When Li2CoGeO4 (P2/m, no. 10) (ε_[010] = +2%, uniaxial) is calculated with GGA-PBE, the volume per atom is 9.3 Å³ per atom.

When ordered Zr0.5Hf0.5O2 (P-4m2, no. 115) (at 12 GPa) is calculated with r2SCAN meta-GGA, the volume per atom is 10.5 Å³ per atom.

We ran GGA-PBEsol on HfTa2NbN4 (P-6m2, no. 187) (P-6m2 ordering, 20% unlike pairs) and found that its volume per atom is 10.6 Å³ per atom.

When W3Ag2 (Fmmm, no. 69) (-1.2% isotropic strain within the (100) plane) is calculated with GGA-PBEsol, the volume per atom is 15.9 Å³ per atom.